Computed values

According to r²SCAN on r²SCAN+rVV10 geometries, an unsupported (112) nanosheet comprising 8 cationic layers of t-ZrO₂ (P42/nmc) (HCl adsorbed on both surfaces at 1 per 37 Å² each, indexed to lattice parameters 3.6, 3.6 and 5.2 Å) (remark: not checked against measurements; the bare film is only metastable; it may have no barrier to the lower form; only metastable) has an E_ads per HCl on the clean slab (negative if exothermic) of -2.449 eV.

At the LDA on r²SCAN+rVV10 geometries level, a polar o-phase (Pca21) HfO₂ (011) film with 12 layers of metal ions and vacuum on both sides ([001] polar axis, 1×2 in-plane supercell, 1 extra O²⁻ on the positive surface and 1 missing from the negative surface per 74 Å²) (remark: not checked against measurements; the bare film is only metastable) shows an E(film with charges on its faces) − E(bare film), per charge pair of -2.760 eV.

At the LDA on r²SCAN+rVV10 geometries level, a free-standing (010) film of 6 cation layers cut from polar orthorhombic (Pca21) Hf0.5Zr0.5O2 (polar axis c, Hf and Zr in alternate planes, with 2 HCl taken up on each face per 27 Å² cell) (remark: not checked against measurements; the bare film is only metastable) shows an E_ads per HCl on the clean slab (negative if exothermic) of -2.144 eV.